First-principles data

vdW-DF-cx run on AlRh2NiC in P4/mmm finished: formation energy = -0.24 eV/atom
r2SCAN run on Sc4NS3 in Cmmm finished: EPC constant λ = 0.363, electron mean free path λ (300 K) = 5.703 nm
PBEsol run on ordered SnSe0.75Te0.25 in R-3m, lattice fixed to that of Pb4Se3Te finished: wavenumber of the lowest-lying optical phonon at the Brillouin zone centre (negative if imaginary) = -54.61 1/cm
SevenNet-l3i5 (machine-learned potential) run on Ti8ZnPt3 in C2/m finished: polycrystalline shear modulus in the Voigt-Reuss-Hill approximation = 36.90 GPa, Hill-averaged Young's modulus = 102.5 GPa, frequency of the highest optical mode at Γ in the computed cell = 271.0 1/cm, Ti2Pt–Ti2Zn mixing energy (I4/mmm endmembers as reference) = 10.79 meV/atom, Poisson's ratio (Voigt–Reuss–Hill average) = 0.389, longitudinal wave speed cL in a polycrystal = 4.775 km s⁻¹